Simulation summary

GGA-PBEsol predicts that Pu2Rh2In (P4/mbm, no. 127) (shear strain of +1.5% between the [110] and [001] directions) has a N(E) within ~0.2 eV of EF of 2.711 states/eV per atom, a spin polarisation in the vicinity of the Fermi level of 82.64 %, a highest spin moment of any atom of 4.570 μ_B, an energy relative to the unstrained structure of 0.464 meV per atom and a shearing stress (τ) of 0.497 GPa.
HSE06 gives Hf5Fe4Al (P4/mmm) a N(E) within ~0.2 eV of EF of 0.286 states/eV per atom and a highest spin moment of any atom of 1.664 μ_B.
GGA-PBEsol predicts that YLu2Cu3 (P4/mmm, no. 123) (lattice parameters set to YLu2Au3 values) has a N(E) within ~0.2 eV of EF of 0.539 states/eV per atom.
GGA-PBEsol predicts that Ti5TaSb2 (P-4m2, no. 115) (remark: doubtful: the average over energy may be far from the value at the Fermi level itself, and can even change the other way) has a N(E) within ~0.2 eV of EF of 1.547 states/eV per atom.
OFR2 gives Al2B2P3Sb (P3m1, no. 156) (lattice parameters set to Al2B2P3As values) a N(E) within ~0.2 eV of EF of 0.251 states/eV per atom.
LDA predicts that CuPtNi2Al2 (Amm2, no. 38) has a N(E) within ~0.2 eV of EF of 0.435 states/eV per atom.
LDA+SOC predicts that Rh3Pt2Ni (C2/m) has a N(E) within ~0.2 eV of EF of 1.805 states/eV per atom, a highest spin moment of any atom of 0.200 μ_B and a maximum magnitude of the site-projected orbital moment of 0.012 μ_B.
r²SCAN gives BaAg2VTeS2Se (P1) (on the lattice of BaAg2HfTeS2Se) a N(E) within ~0.2 eV of EF of 0.306 states/eV per atom, a spin polarisation in the vicinity of the Fermi level of 100 % and a highest spin moment of any atom of 1.179 μ_B.
GGA-PBEsol gives In4BP2Sb3 (C2) a N(E) within ~0.2 eV of EF of 0.436 states/eV per atom.
MVS predicts that CaCd (Fd-3m) has a N(E) within ~0.2 eV of EF of 0.128 states/eV per atom.
LDA gives CrCo3 (P6_3/mmc, no. 194) a N(E) within ~0.2 eV of EF of 1.150 states/eV per atom.
GGA-PBEsol predicts that Zr3C2N (Immm, no. 71) has a N(E) within ~0.2 eV of EF of 0.210 states/eV per atom.
GGA-PBEsol predicts that Pd6BiAs (R-3m) (+1.5% uniaxial strain along [0001]) has a N(E) within ~0.2 eV of EF of 0.613 states/eV per atom, an energy relative to the unstrained structure of 1.783 meV per atom and a σ (uniaxial, tension positive) of 2.296 GPa.
r²SCAN predicts that Mo3GeSi5 (I4mm, no. 107) ((110) plane strained biaxially by +2%) has a N(E) within ~0.2 eV of EF of 0.080 states/eV per atom, an energy relative to the unstrained structure of 17.15 meV per atom and an average in-plane stress (tensile positive) of 9.645 GPa.
MS-B86bl gives PtPd2Tl (P4/mmm, no. 123) ((001) plane strained biaxially by -0.8%) a N(E) within ~0.2 eV of EF of 0.915 states/eV per atom and a mean Fermi velocity ⟨vF⟩ of 3.224 10⁵ m/s.
GGA-PBEsol predicts that V4WC4P (R-3m) has a N(E) within ~0.2 eV of EF of 0.707 states/eV per atom, a Voigt–Reuss–Hill shear modulus of 117.9 GPa, a Hill Young's modulus EH of 310.6 GPa, an elastic tensor component C11 of 456.4 GPa, an elastic tensor component C12 of 158.4 GPa and an elastic tensor component C13 of 218.5 GPa.
MS-PBEl gives Mn2Rh3Ge (P-3m1, no. 164) (6 GPa) a N(E) within ~0.2 eV of EF of 0.239 states/eV per atom, a spin polarisation in the vicinity of the Fermi level of 91.52 % and a highest spin moment of any atom of 3.780 μ_B.
r²SCAN gives IrTi7 (P2/m, no. 10) a N(E) within ~0.2 eV of EF of 1.429 states/eV per atom and an energy difference ΔE with respect to the Fm-3m phase of -115.2 meV per atom.
BLYP gives CoPd5 (Cmmm) (at 5 GPa) a N(E) within ~0.2 eV of EF of 1.423 states/eV per atom, a spin polarisation in the vicinity of the Fermi level of -56.99 % and a highest spin moment of any atom of 2.118 μ_B.
GGA-PBEsol gives HfTiMoPd (P4mm, no. 99) a N(E) within ~0.2 eV of EF of 0.651 states/eV per atom and a mean Fermi velocity ⟨vF⟩ of 3.688 10⁵ m/s.
GGA-PBEsol gives SrCuO2 (Cmmm, no. 65) (lattice parameters set to SrAgO2 values) a N(E) within ~0.2 eV of EF of 0.623 states/eV per atom.
GGA-PBEsol gives TaMoNiAl (F-43m) (+1.5% uniaxial strain along [001], other dimensions held) a N(E) within ~0.2 eV of EF of 0.514 states/eV per atom, a mean Fermi velocity ⟨vF⟩ of 2.317 10⁵ m/s, an energy relative to the unstrained structure of 2.636 meV per atom and a σ (uniaxial, tension positive) of 4.062 GPa.
r²SCAN gives Fr2PtF5 (P4/mmm, no. 123) a N(E) within ~0.2 eV of EF of 0.062 states/eV per atom.
r2SCAN-L predicts that tetragonal YSi2 (+3.6% biaxial strain parallel to (001), zero out-of-plane strain) has a N(E) within ~0.2 eV of EF of 0.455 states/eV per atom, an energy relative to the unstrained structure of 26.84 meV per atom and an average in-plane stress (tensile positive) of 5.693 GPa.